First-principles data

We ran MS-PBEl on the (11-20) surface of wurtzite CdO (P63mc) (14.5 Å film) and found that its valence band maximum below the vacuum level is 5.50 eV.
When a (100)-oriented surface of Al₄PAs₂Sb (I4̄2m, No. 121) (film thickness 5.7 Å) is calculated with SG4, the valence band maximum below the vacuum level is 5.22 eV.
When the (010) surface of In2F3 (C2/m) (4.3 Å film) is calculated with r2SCAN, the valence band maximum below the vacuum level is 5.85 eV.
When a (100)-oriented surface of ordered Mg₀.₄Zn₀.₆S (Imm2, No. 44) (film thickness 5.8 Å) is calculated with LDA, the valence band maximum below the vacuum level is 6.13 eV.